First-principles data

PBE+D3 predicts that a sheet of SnS2 (+4% biaxial strain in its plane) has an electron affinity of 5.4 eV. GGA-PBE predicts that cubic Mg3ZnN [Pm-3m, #221] has a N(E) within ~0.2 eV of E_F of 0.341 states/eV per atom, a modulus of rigidity (Hill average) of 48.46 GPa, an aggregate Young's modulus Y (VRH) of 118.5 GPa, an elastic constant C11 of 124.5 GPa, an elastic constant C12 of 44.56 GPa and an elastic constant C44 of 55.12 GPa.